Eu2I3Br (P3m1) / r2SCAN+rVV10 / bulk modulus: 14 GPa
Ta3PdCu (I4mm) / r²SCAN / bulk modulus: 207 GPa
LiAg3Ir2O6 (C2/m) / r²SCAN / bulk modulus: 109 GPa
MgInBi (Pnma) / r2SCAN+rVV10 / bulk modulus: 37 GPa